{"compound": "BaSi2", "system": "(010) slab, ca. 8 Å thick, outermost barium exchanged for strontium", "method": "r2SCAN", "work function φ [eV]": 3.86}
{"compound": "Ta2NbMo2S10", "space_group": "P1", "system": "I substituting for S (site 5 of 10), 1 in 20", "method": "HSE06+D3(BJ)", "density of states within about 0.4 eV of the Fermi energy [states/eV per atom]": 0.245}
{"compound": "Sn2InTe3(11-20) surface", "space_group": "P-3m1", "system": "d_slab = 4.4 Å", "method": "PBEsol", "calculated band gap E_g [eV]": 0.00}
{"compound": "Al2Ga8N4As3P3", "space_group": "Pm", "method": "r2SCAN", "calculated density [g cm⁻³]": 4.750, "mean nearest-neighbour distance [angstrom]": 2.122, "a-axis length [angstrom]": 6.328, "b lattice parameter [angstrom]": 3.643, "c-axis length [angstrom]": 15.09, "lattice parameter β (conventional cell) [degrees]": 98.10}